DFT results

At the DFT (r2SCAN) level, an In atom (bonded to 4 O at 2.00 to 2.14 Å) in low-density amorphous structure of InGaZnO₄ at 5.24 grams per cubic centimetre (defect-free, quenched sample 7) (remark: such values missed their lab check, which had only other elements; a learned potential made the glass) shows a ¹¹⁵In quadrupole coupling C_Q (eQV_zz/h) of 286 MHz and an electric field gradient asymmetry parameter of 0.62.